[HSE06 hybrid DFT] K3PaSn2S6 (C2/m), S vacancy, site 4i at 0.26 0 0.71: ε(+2/+1) − E_v = 0.88 eV, E_c − ε(+2/+1) = 1.18 eV
[r2SCAN with HSE06 band edges] α-iron tetraphosphide (P2₁/c), silicon-on-phosphorus substitution, reduced coordinates (0.49, 0.22, 0.97), position 4e: emission linewidth at room temperature for electron capture by the 0 charge state = 0.37 eV
[r2SCAN+rVV10] B₀.₉₄₆Al₀.₀₅₄N (P6₃/mmc), disordered solid solution (remark: The cell didn't keep the structure that is given, since its atoms moved up to 1.0 Å from their sites, so its values are those of a distorted form): average length of the boron–nitrogen bonds in this structure = 1.45 angstrom, average length of the aluminum–nitrogen bonds in this structure = 1.77 angstrom
[r2SCAN with HSE06 band edges] Ag₂MgSnS₄ (P4̄2m), antimony-on-tin substitution, in the growth regime where the defect forms most readily: midgap formation energy = 0.72 eV
[r2SCAN meta-GGA] LiRuF6 (R-3), (01-12) surface, ending in F over 2 F: local moment on the ruthenium atoms nearest the surface = 1.57 μB
[r2SCAN with HSE06 band edges] alpha-La₂W₂O₉, zirconium-on-lanthanum substitution, lattice site 2i, frac. coords [0.34, 0.85, 0.74] (remark: further charges may be stable): ε(+1/0) − E_v = 3.60 eV, E_c − ε(+1/0) = 0.89 eV
[HSE06 hybrid DFT] KCu2NbSe4 (Ama2), Cu on Nb's site (remark: further charges may be stable): ε(+1/-1) − E_v = 0.59 eV, E_c − ε(+1/-1) = 1.62 eV, ε(-1/-2) − E_v = 1.26 eV, E_c − ε(-1/-2) = 0.96 eV, ε(-2/-3) − E_v = 2.01 eV, E_c − ε(-2/-3) = 0.21 eV
[r2SCAN with HSE06 band edges] Al2Se3 (Cc), F on Se's site, site 4a at 0.2 0.09 0.63: number of unpaired spins in charge state +1 = 0.00, number of unpaired spins in charge state 0 = 1, number of unpaired spins in charge state -1 = 0.00